Simulation summary

gaseous isocyanic acid (HNCO), N atom (bonded to H and C), molecule in vacuo
functional: r2SCAN+rVV10
r(N-H): 1.01 Å
r(N-C): 1.21 Å

Mg-substituted anatase TiO₂ with 1 Mg on the Ti sublattice and 1 vacancy on the O sublattice per 12 f.u., relaxed to zero stress, lowest-energy configuration sampled, SG P1, axes as in ideal anatase, a ≤ b
functional: DFT-LDA
remark: not checked against measurements; an anion lies between two sites, so this means little; includes local shifts around the defects
average polar displacement of Ti along a: 0.004 Å
average polar shift of Ti in the b direction: 0.069 Å
average polar displacement of Ti along c: 0.051 Å
P_ion (formal charges): 14.0 μC/cm²

Ru(cymene)(chd) adsorbed on Ru(0001) precovered with 3.8 NH per nm², 1.59 nm² cell, chd: 1,3-cyclohexadiene, cymene: p-cymene
functional: r2SCAN+rVV10//rev-vdW-DF2
remark: the same calculation in rev-vdW-DF2 missed its lab check on clean surfaces
energy of adsorption (negative = exothermic): -1.33 eV

BMe3 adsorbed on α-quartz SiO2(0001) with 9.7 geminal silanols per nm², molecular adsorbate, areal density 0.70 nm⁻²
functional: RPBE-D3//r2SCAN+rVV10
remark: the same calculation in r2SCAN+rVV10 missed its lab check
adsorption energy, defined as E(adsorbate/surface) − E(surface) − E(free adsorbate): -0.33 eV

InGaZnO₄ quenched into the amorphous state at 3 K ps⁻¹, In atom (bonded to 6 O; 2.83 Å from the defect) at an O vacancy holding two H (charge +2; as one H on metal and a hydroxyl; the missing O was bonded to 1 In, 1 Ga and 2 Zn; nearest metals Ga at 1.9 Å, Zn at 2.1 Å, Zn at 2.5 Å, In at 2.6 Å and Ga at 3.5 Å)
functional: HSE06 on r2SCAN geometries
remark: such values missed their lab check, which had only other elements; a learned potential made the glass; includes a lasting rearrangement of the glass
¹¹⁵In nuclear quadrupole coupling constant (C_Q): 105 MHz

hydroxylated m-HfO₂(1̄11) with 2.3 terminal and 2.3 bridging OH/nm², etch step *Hf + *OH + HCl(g) → *Hf-Cl + H2O(g) (HCl turning OH into H2O), simulation cell with a 1.31 nm² cross-section parallel to the surface
functional: ωB97M-V//r2SCAN+rVV10
remark: not checked against measurements
ΔE_ads before reaction (negative if bound): -0.59 eV
E_rxn at the best site found, isolated reactants to isolated products: -0.50 eV

surface reaction N₂H₄(ads) → 2 NH₂(ads) on Mo(110) with 1.7 preadsorbed Cp ligands per nm², 1.75 nm² of surface per periodic cell
functional: harmonic transition-state theory on RPBE//rev-vdW-DF2
log10 of the forward rate coefficient in s⁻¹ at 200 °C: 11.9
log10 of the forward rate coefficient in s⁻¹ at 300 °C: 12.2
log10 of the forward rate coefficient in s⁻¹ at 400 °C: 12.4
base-10 logarithm of the per-site reverse rate constant in s⁻¹ at 300 °C and unit coverages: -12.0

Si, Siᵢ-B_Si associate, charge 0, spin 1/2, about Cs symmetry, nucleus: B with 4 Si at 1.98 to 2.14 Å, part of the defect and with the most spin
functional: HSE06 hybrid DFT
remark: this charge is never the stable one; in a test radical the isotropic part was over 25% off the all-electron value
principal ¹¹B hyperfine coupling constant of smallest magnitude: 14.2 MHz
intermediate-magnitude principal value of A(¹¹B): 14.3 MHz
boron-11 HFC principal value (largest in magnitude): 78.0 MHz
core polarisation term of the ¹¹B isotropic HFCC: -30.7 MHz

otherwise hydrogen-covered (0001̄) face of 4H-SiC with bilayer steps, reaction N2(g) → N2* (addition to dangling bonds; one N atom bonds to each site) at an atom of a step's edge and the lower terrace's nearest (bare Si and bare C), cell cross-section 2.62 nm² parallel to the surface
functional: RPBE//r2SCAN+rVV10
remark: not checked against measurements
energy change on going from the separated reactants to the product: -0.11 eV

an isolated pair of neutral H and Cd atoms, lowest electronic state found, relative to the separate atoms
functional: scalar-relativistic Hartree-Fock
remark: not checked against measurements
interaction energy at a separation of 1.2 Å: 2.896 eV
interaction energy at a separation of 1.3 Å: 1.386 eV
interaction energy at a separation of 1.4 Å: 0.425 eV
interaction energy at a separation of 1.5 Å: -0.159 eV

bare (111)-oriented aluminum surface, O atom (bonded to H and C, and to Al of the surface) of intact adsorbed acetic acid, adsorbed at a surface density of 0.91 × 10¹⁴ per cm²
functional: PBEsol ΔSCF on r2SCAN+rVV10 geometries
remark: its lab check passed, but had no case like this
E_B(O 1s) (E_F = 0, calibrated to one experimental line): 533.17 eV